According to PBEsol, ReWMo2O12 (I4mm) (+1.2% uniaxial strain along [001]) has a ⟨ε_⊥⟩ of -0.226 %.